Simulation summary

| compound | symmetry | system | theory | remark | result |
|---|---|---|---|---|---|
| CdZnSSe | P3m1 | +2.4% biaxial strain in the (0001) plane, other dimensions held | DFT (PBE) | doubtful | elastic strain energy 9.522 meV per atom |
| BN | F-43m | +3% biaxial strain in the (111) plane | GFN1-xTB (tight binding) | - | elastic strain energy 32.12 meV per atom; mean in-plane stress (negative in compression) 27.37 GPa |
| SnSb₂Se₂Te₂ | R3m | uniaxially strained by +3% along [1-100] | DFT-LDA | - | elastic strain energy 4.678 meV per atom; tension-positive uniaxial stress 1.780 GPa |
| WMo | Cmme | +3% biaxial strain in the (100) plane, other dimensions held | CHGNet 0.3.0 (machine-learned potential) | - | elastic strain energy 53.47 meV per atom; mean in-plane stress (negative in compression) 15.87 GPa |
| NbW₂Mo | Pmmm | -1% biaxial strain parallel to (001) | DFT (PBE) | doubtful | elastic strain energy 4.472 meV per atom |
| RbLaS₂ | R-3m | -1.2% biaxial strain parallel to (10-10) | PET-OMAD-S (machine-learned potential) | - | elastic strain energy 1.531 meV per atom; mean in-plane stress (negative in compression) -0.746 GPa |
| Zn2SeS | P3m1 | +1% uniaxial strain along [11-20] | DFT (PBEsol) | - | elastic strain energy 0.539 meV per atom; tension-positive uniaxial stress 0.831 GPa |
| Mo₂Pt₄NiSi₅ | Pm | uniaxial ε_[001] = +2%, ε_⊥ = 0 | PET-OMat-S (machine-learned potential) | - | elastic strain energy 5.050 meV per atom; tension-positive uniaxial stress 5.206 GPa |
| zinc blende AlN | - | uniaxially strained by +2% along [001] | MEAM (force field) | - | elastic strain energy 1.473 meV per atom; tension-positive uniaxial stress 2.361 GPa |
| Sn₃Si₇ | R3m | -0.75% biaxial strain parallel to (0001) | MACE-MPA-0 (machine-learned potential) | - | elastic strain energy 1.189 meV per atom; mean in-plane stress (negative in compression) -1.037 GPa |
| GaAlAsSb | P3m1 | +1.8% shear strain between [1-100] and [0001] | DFT (PBEsol) | - | elastic strain energy 0.678 meV per atom; τ_shear 0.467 GPa |
| TaNb₂P₃ | Cm | uniaxially strained by -4.5% along [010] | DFT (PBEsol) | - | elastic strain energy 27.76 meV per atom; tension-positive uniaxial stress -12.23 GPa |
| WCrO₆ | P4/mmm | -2% biaxial strain parallel to (001) | MACE-MPA-0 (machine-learned potential) | - | elastic strain energy 12.77 meV per atom; mean in-plane stress (negative in compression) -8.410 GPa |
| Al₅AsSb₄ | R3m | +1% biaxial strain parallel to (0001) | PET-OMat-S (machine-learned potential) | - | elastic strain energy 1.987 meV per atom; mean in-plane stress (negative in compression) 1.089 GPa |
| TaWMo₂N₂ | P2₁/m | uniaxially strained by +3% along [100] | DFT (PBEsol) | doubtful | elastic strain energy 12.46 meV per atom |
| NaTaSO2 | P4/mmm | +2% biaxial strain in the (110) plane | r2SCAN meta-GGA | - | elastic strain energy 9.323 meV per atom; mean in-plane stress (negative in compression) 4.927 GPa |
| TiTa₂Si₆ | C222 | uniaxial ε_[010] = -3%, ε_⊥ = 0 | PET-MAD-S 1.6 (machine-learned potential) | - | elastic strain energy 13.92 meV per atom; tension-positive uniaxial stress -11.24 GPa |
| SnSi₅C₆ | P3m1 | uniaxial ε_[0001] = +2%, ε_⊥ = 0 | DFT (PBE) | - | elastic strain energy 6.547 meV per atom; tension-positive uniaxial stress 9.133 GPa |
| MgZn₆O₇ | R3m | +1% biaxial strain parallel to (0001) | SevenNet-0+D3(BJ) (machine-learned potential) | - | elastic strain energy 1.727 meV per atom; mean in-plane stress (negative in compression) 2.265 GPa |
| Sc3Al2N5 | R-3m | +0.75% uniaxial strain along [11-20] | DFT (PBE) | - | elastic strain energy 0.587 meV per atom; tension-positive uniaxial stress 2.595 GPa |
| PdCoOSe | R3m | uniaxially strained by -0.75% along [0001] | CHGNet 0.3.0 (machine-learned potential) | - | elastic strain energy 0.396 meV per atom; tension-positive uniaxial stress -1.134 GPa |
| Sb₂STe₂ | P3m1 | -3.6% biaxial (0001) strain at constant perpendicular cell length | PET-MAD-S 1.6+D3(BJ) (machine-learned potential) | - | elastic strain energy 24.73 meV per atom; mean in-plane stress (negative in compression) -3.980 GPa |
| Ge₃Si₅C₄ | Pm | +1.2% biaxial strain parallel to (100) | DFT (PBE) | doubtful | elastic strain energy 1.773 meV per atom |
| LuScSi₂O₇ | C2 | +1.2% biaxial strain parallel to (100) | MACE-MPA-0 (machine-learned potential) | - | elastic strain energy 2.532 meV per atom; mean in-plane stress (negative in compression) 2.770 GPa |